According to r²SCAN+rVV10, the Cs3MgCl5 (211) surface (space group I4/mcm) has a surface energy of 0.29 J/m^2.
At the r2SCAN level, Cs2MgAuAs (space group P6_3/mmc) (elements: metals) shows a lowest antisite pair formation energy of 1.23 eV.
At the SCAN level, scheelite-type HfGeO4 shows a calculated band gap of 4.83 eV.
At the a learned potential, on slabs that it relaxed and DFT didn't level, RbSr2I5 (space group I4/mcm) shows a ⟨γ⟩_Wulff (MLIP-relaxed slabs, not DFT-relaxed) of 0.22 J/m^2, a surface area share of the dominant form in the equilibrium morphology (slabs relaxed by ML potential, not DFT) of 25 %, a flatness of the equilibrium crystal shape from slabs relaxed with a machine-learning potential rather than DFT of 1.44, an equilibrium morphology elongation (slabs optimised with an ML potential, not with DFT) of 1 and an ECS sphericity from MLFF-relaxed slabs without DFT relaxation of 0.94.